DFT results

Task: estimate the r²SCAN+U result for V$_{2}$Lu$_{2}$O$_{7}$ [P1, No. 1].
Answer: electron density of states mass 7.3 m_e, effective density of conduction states at 300 K 4.9e+20 per cm³, distance to the next conduction band of its spin 0.06 eV, distance to the conduction bottom of the other spin 0.69 eV, hole mass 3.0 m_e and hole density of states mass 2.2 m_e

Task: estimate the r²SCAN+rVV10 result for C$_{14}$H$_{6}$N$_{2}$O$_{4}$ [P$\bar{1}$, No. 2].
Answer: electron density of states mass 2.4 m_e, effective density of conduction states at 300 K 9.2e+19 per cm³, distance to the next conduction band 0.37 eV, hole mass 2.2 m_e, hole density of states mass 2.7 m_e and effective density of valence states at 300 K 1.1e+20 per cm³

Q: What does r²SCAN give for Ba4AgAuO6 [Cmcm]?
A: The electron density of states mass is 3.0 m_e, the effective density of conduction states at 300 K is 1.3e+20 per cm³, the distance to the next conduction band is 0.00 eV, the hole mass is 1.0 m_e, the hole density of states mass is 1.6 m_e and the effective density of valence states at 300 K is 5.2e+19 per cm³.

Q: What does r²SCAN give for SnZn$_{2}$GeN$_{4}$ [I$\bar{4}$, No. 82]?
A: The electron density of states mass is 0.13 m_e, the effective density of conduction states at 300 K is 1.2e+18 per cm³, the distance to the next conduction band is 2.35 eV, the hole mass is 1.1 m_e, the hole density of states mass is 3.8 m_e and the effective density of valence states at 300 K is 1.9e+20 per cm³.

Task: estimate the r²SCAN+rVV10 result for RbLaVS4 [P-1].
Answer: electron density of states mass 3.7 m_e, effective density of conduction states at 300 K 1.8e+20 per cm³, distance to the next conduction band of its spin 0.01 eV, distance to the conduction bottom of the other spin 0.61 eV, hole mass 5.0 m_e and hole density of states mass 4.4 m_e

Task: estimate the r²SCAN result for NaPHSe3 [C2/m].
Answer: electron density of states mass 0.50 m_e, effective density of conduction states at 300 K 8.9e+18 per cm³, distance to the next conduction band 0.12 eV, hole mass 0.93 m_e, hole density of states mass 2.0 m_e and effective density of valence states at 300 K 7e+19 per cm³

Q: What does r²SCAN+U+rVV10 give for Mn$_{3}$SrBr$_{8}$ [R$\bar{3}$m, No. 166]?
A: The electron density of states mass is 4.3 m_e, the effective density of conduction states at 300 K is 2.3e+20 per cm³, the distance to the next conduction band of its spin is 0.00 eV, the hole mass is 3.8 m_e, the hole density of states mass is 8.6 m_e and the effective density of valence states at 300 K is 6.3e+20 per cm³.

Q: What does r²SCAN+rVV10 give for FrK4Br5 [Immm]?
A: The electron density of states mass is 0.38 m_e, the effective density of conduction states at 300 K is 5.9e+18 per cm³, the distance to the next conduction band is 1.01 eV, the hole mass is 1.0 m_e, the hole density of states mass is 4.4 m_e and the effective density of valence states at 300 K is 2.3e+20 per cm³.

Q: What does r²SCAN+rVV10 give for HgUO$_{8}$Te$_{2}$ [C2/m, No. 12]?
A: The electron density of states mass is 28 m_e, the effective density of conduction states at 300 K is 3.7e+21 per cm³, the distance to the next conduction band is 0.16 eV, the hole mass is 1.3 m_e, the hole mass within layers is 1.5 m_e and the hole density of states mass is 1.4 m_e.

Q: What does r²SCAN+rVV10 give for C$_{14}$H$_{15}$N$_{3}$O$_{4}$ [P$\bar{1}$, No. 2]?
A: The electron density of states mass is 3.2 m_e, the effective density of conduction states at 300 K is 1.4e+20 per cm³, the distance to the next conduction band is 0.19 eV, the hole mass is 2.1 m_e, the hole density of states mass is 5.8 m_e and the effective density of valence states at 300 K is 3.5e+20 per cm³.

Q: What does r²SCAN+rVV10 give for C$_{7}$H$_{2}$BrF$_{4}$NO [P$\bar{1}$, No. 2]?
A: The electron density of states mass is 7.4 m_e, the effective density of conduction states at 300 K is 5e+20 per cm³, the distance to the next conduction band is 0.00 eV, the hole mass is 5.4 m_e, the hole density of states mass is 8.4 m_e and the effective density of valence states at 300 K is 6.1e+20 per cm³.

Q: What does r²SCAN give for Mo$_{2}$ZnO$_{7}$ [P2$_{1}$, No. 4]?
A: The electron density of states mass is 11 m_e, the effective density of conduction states at 300 K is 8.7e+20 per cm³, the distance to the next conduction band is 0.00 eV, the hole mass is 4.9 m_e, the hole density of states mass is 6.5 m_e and the effective density of valence states at 300 K is 4.1e+20 per cm³.

Q: What does r²SCAN give for Sn$_{5}$Zn$_{2}$Hg$_{3}$Cu$_{10}$S$_{20}$ [C2, No. 5]?
A: The electron density of states mass is 0.054 m_e, the effective density of conduction states at 300 K is 3.2e+17 per cm³, the distance to the next conduction band is 0.66 eV, the hole mass is 1.2 m_e, the hole density of states mass is 2.2 m_e and the effective density of valence states at 300 K is 8.5e+19 per cm³.

Task: estimate the r²SCAN+rVV10 result for C$_{8}$H$_{14}$ClGaN$_{6}$S$_{2}$ [P$\bar{1}$, No. 2].
Answer: electron density of states mass 4.4 m_e, effective density of conduction states at 300 K 2.3e+20 per cm³, distance to the next conduction band 0.20 eV, hole mass 5.6 m_e, hole density of states mass 10 m_e and effective density of valence states at 300 K 8.1e+20 per cm³

Task: estimate the r²SCAN+U result for NiAg$_{4}$TeO$_{6}$ [P$\bar{1}$, No. 2].
Answer: electron density of states mass 0.30 m_e, effective density of conduction states at 300 K 4.2e+18 per cm³, distance to the next conduction band of its spin 1.91 eV, distance to the conduction bottom of the other spin 0.04 eV, hole mass 2.9 m_e and hole density of states mass 4.2 m_e

Task: estimate the r²SCAN result for PdMg$_{2}$O$_{4}$ [Cmmm, No. 65].
Answer: electron density of states mass 2.3 m_e, effective density of conduction states at 300 K 9e+19 per cm³, distance to the next conduction band 0.90 eV, hole mass 2.0 m_e, hole density of states mass 2.0 m_e and effective density of valence states at 300 K 7.1e+19 per cm³

Task: estimate the r²SCAN result for MnLi$_{6}$S$_{4}$ [P4$_{2}$/nmc, No. 137].
Answer: electron density of states mass 1.0 m_e, effective density of conduction states at 300 K 2.5e+19 per cm³, distance to the next conduction band of its spin 0.05 eV, hole mass 6.6 m_e, hole density of states mass 8.7 m_e and effective density of valence states at 300 K 6.4e+20 per cm³

Q: What does r²SCAN give for Zn$_{2}$LiRbO$_{3}$ [P4$_{2}$/mnm, No. 136]?
A: The electron density of states mass is 0.34 m_e, the effective density of conduction states at 300 K is 5e+18 per cm³, the distance to the next conduction band is 1.24 eV, the hole mass is 3.9 m_e, the hole density of states mass is 6.1 m_e and the effective density of valence states at 300 K is 3.7e+20 per cm³.

Q: What does r²SCAN give for NpSr$_{2}$O$_{4}$ [Pbam, No. 55]?
A: The electron density of states mass is 7.1 m_e, the effective density of conduction states at 300 K is 4.7e+20 per cm³, the distance to the next conduction band of its spin is 0.00 eV, the distance to the conduction bottom of the other spin is 0.56 eV, the hole mass is 11 m_e and the hole density of states mass is 6.6 m_e.

Task: estimate the r²SCAN+rVV10 result for In$_{2}$Te$_{5}$ [I4/m, No. 87].
Answer: electron density of states mass 0.74 m_e, effective density of conduction states at 300 K 1.6e+19 per cm³, distance to the next conduction band 0.55 eV, hole mass 0.48 m_e, hole density of states mass 2.0 m_e and effective density of valence states at 300 K 7.1e+19 per cm³

Task: estimate the r²SCAN+rVV10 result for SnSr$_{2}$Se$_{5}$ [P2$_{1}$2$_{1}$2, No. 18].
Answer: electron density of states mass 0.45 m_e, effective density of conduction states at 300 K 7.5e+18 per cm³, distance to the next conduction band 0.07 eV, hole mass 4.7 m_e, hole density of states mass 4.8 m_e and effective density of valence states at 300 K 2.6e+20 per cm³

Task: estimate the r²SCAN+U+rVV10 result for MoCl$_{4}$ [P$\bar{3}$1m, No. 162].
Answer: electron density of states mass 5.9 m_e, effective density of conduction states at 300 K 3.6e+20 per cm³, distance to the next conduction band of its spin 0.07 eV, hole mass 5.7 m_e, hole density of states mass 3.4 m_e and effective density of valence states at 300 K 1.6e+20 per cm³

Q: What does r²SCAN+rVV10 give for Ca$_{2}$P$_{2}$Se$_{6}$ [R$\bar{3}$, No. 148]?
A: The electron density of states mass is 3.8 m_e, the effective density of conduction states at 300 K is 1.8e+20 per cm³, the distance to the next conduction band is 0.47 eV, the hole mass is 3.1 m_e, the hole density of states mass is 8.9 m_e and the effective density of valence states at 300 K is 6.7e+20 per cm³.

Task: estimate the r²SCAN result for PaBeKS$_{4}$ [P2$_{1}$/m, No. 11].
Answer: electron density of states mass 15 m_e, effective density of conduction states at 300 K 1.5e+21 per cm³, distance to the next conduction band 0.00 eV, hole mass 0.55 m_e, hole density of states mass 1.1 m_e and effective density of valence states at 300 K 2.9e+19 per cm³

Task: estimate the r²SCAN result for Cu$_{4}$Y$_{4}$Rb$_{2}$S$_{9}$ [C2/m, No. 12].
Answer: electron density of states mass 1.4 m_e, effective density of conduction states at 300 K 4e+19 per cm³, distance to the next conduction band 0.69 eV, hole mass 1.4 m_e, hole density of states mass 1.7 m_e and effective density of valence states at 300 K 5.3e+19 per cm³

Q: What does r²SCAN+rVV10 give for Pa$_{2}$Li$_{3}$NaTe$_{6}$ [C2/m, No. 12]?
A: The electron density of states mass is 4.2 m_e, the effective density of conduction states at 300 K is 2.2e+20 per cm³, the distance to the next conduction band of its spin is 0.03 eV, the hole density of states mass is 22 m_e, the effective density of valence states at 300 K is 2.6e+21 per cm³ and the distance to the next valence band of its spin is 0.03 eV.

Q: What does r²SCAN+rVV10 give for CsAmCl3 [P4/mbm]?
A: The electron density of states mass is 0.25 m_e, the effective density of conduction states at 300 K is 3.1e+18 per cm³, the distance to the next conduction band of its spin is 0.03 eV, the distance to the conduction bottom of the other spin is 0.28 eV, the hole mass is 3.1 m_e and the hole density of states mass is 3.8 m_e.

Task: estimate the r²SCAN+rVV10 result for YSrCsBr$_{6}$ [P$\bar{3}$1c, No. 163].
Answer: electron density of states mass 14 m_e, effective density of conduction states at 300 K 1.3e+21 per cm³, distance to the next conduction band 0.00 eV, hole mass 9.2 m_e, hole density of states mass 15 m_e and effective density of valence states at 300 K 1.5e+21 per cm³

Q: What does r²SCAN+rVV10 give for TaK$_{3}$S$_{4}$ [Pnma, No. 62]?
A: The electron density of states mass is 3.1 m_e, the effective density of conduction states at 300 K is 1.4e+20 per cm³, the distance to the next conduction band is 0.00 eV, the hole mass is 2.5 m_e, the hole density of states mass is 2.3 m_e and the effective density of valence states at 300 K is 8.7e+19 per cm³.

Task: estimate the r²SCAN+U result for FeAl2O4 [P1].
Answer: electron density of states mass 2.3 m_e, effective density of conduction states at 300 K 8.7e+19 per cm³, distance to the next conduction band of its spin 0.10 eV, distance to the conduction bottom of the other spin 0.01 eV, hole mass 7.9 m_e and hole density of states mass 3.6 m_e

Task: estimate the r²SCAN+rVV10 result for CsKPo2 [P-6m2].
Answer: electron density of states mass 0.51 m_e, effective density of conduction states at 300 K 9.1e+18 per cm³, distance to the next conduction band 2.53 eV, hole mass 1.5 m_e, hole density of states mass 2.9 m_e and effective density of valence states at 300 K 1.2e+20 per cm³

Q: What does r²SCAN give for Au$_{2}$BaO$_{2}$ [I4$_{1}$/amd, No. 141]?
A: The electron density of states mass is 0.38 m_e, the effective density of conduction states at 300 K is 5.8e+18 per cm³, the distance to the next conduction band is 0.23 eV, the hole mass is 1.3 m_e, the hole density of states mass is 2.1 m_e and the effective density of valence states at 300 K is 7.4e+19 per cm³.